MoFe2Ge (Ama2) was studied in r2SCAN, where its formation energy per atom equals 0.09 eV per atom.
Ti3Te4 (P63/m) was studied in r²SCAN+SOC (remark: doubtful: it includes the strain energy of another functional's geometry), where its formation energy per atom equals -0.85 eV per atom.
Within PBEsol, ordered Hf0.5Ti0.5In0.5Al0.25Ga0.25 (Pmm2) is found to have a formation energy per atom of -0.33 eV per atom.
Within r²SCAN-L, KBiSSe (R3m) (R3m order with 50% unlike pairs) (remark: doubtful: it includes the strain energy of another functional's geometry) is found to have a formation energy per atom of -0.91 eV per atom.
Within r2SCAN, WAu2Ni2 (C2/m) is found to have a formation energy per atom of 0.19 eV per atom.
WSnS2Se2 (P3m1) was studied in r²SCAN+rVV10, where its formation energy per atom equals -0.40 eV per atom.
Within HSE06, Zr2Ir3CuSi4 (P-4m2) is found to have a formation energy per atom of -0.91 eV per atom.
CuMgAlSe3 (Cm) was studied in AM05, where its formation energy per atom equals -0.73 eV per atom.
Zr4GeCdC2 (P-6m2) was studied in r2SCAN, where its formation energy per atom equals -0.80 eV per atom.
Mn2Fe3Al (P4/mmm) was studied in PET-OMat-S (machine-learned potential), where its formation energy per atom equals -0.10 eV per atom.
CeCoNiSb2 (P4/nmm) was studied in SOGGA (remark: doubtful: it includes the strain energy of another functional's geometry), where its formation energy per atom equals -0.62 eV per atom.
CsPrCdSe3 (Cmcm) was studied in PET-OMat-S (machine-learned potential), where its formation energy per atom equals -1.37 eV per atom.
Within r2SCAN, B13P2 (R-3m) is found to have a formation energy per atom of 0.07 eV per atom. As measured, it has a formation enthalpy of -167 kJ/mol, or -0.115 eV/atom (298 K).
USn (I41/amd) was studied in r2SCAN (remark: doubtful: the cell isn't fully relaxed), where its formation energy per atom equals -0.18 eV per atom.
Li2CdTe2 (P21/m) was studied in LDA (remark: doubtful: it includes the strain energy of another functional's geometry), where its formation energy per atom equals -0.61 eV per atom.
Within MS-PBEl, AgCd2GaSe4 (Pm) is found to have a formation energy per atom of -0.43 eV per atom.
gallium sesquitelluride (Ga2Te3) (Fddd) was studied in PET-OMat-S (machine-learned potential), where its formation energy per atom equals -0.15 eV per atom. Measurements on Ga2Te3 (α, F-43m) find a formation enthalpy of -239 kJ/mol, or -0.495 eV/atom.
Within PET-OMat-S (machine-learned potential), VCu2 (Immm) is found to have a formation energy per atom of 0.12 eV per atom.
Within rMS-RPBEl, C14H14I2N2OZn (P-1) (remark: doubtful: it includes the strain energy of another functional's geometry) is found to have a formation energy per atom of -0.13 eV per atom.
SrB2S4 (Cccm) was studied in PBEsol, where its formation energy per atom equals -1.01 eV per atom.
NbRh (Pmma) was studied in r²SCAN+SOC (remark: doubtful: it includes the strain energy of another functional's geometry), where its formation energy per atom equals -0.45 eV per atom.
Within optB88-vdW, Zr3Co2Cu (Cmmm) is found to have a formation energy per atom of -0.25 eV per atom.
Within PBEsol, ordered Ag3Ta0.5Nb0.5S4 (P-4m2) is found to have a formation energy per atom of -0.48 eV per atom.
Ni3AuSn2 (P3m1) was studied in MACE-MPA-0 (machine-learned potential), where its formation energy per atom equals -0.13 eV per atom.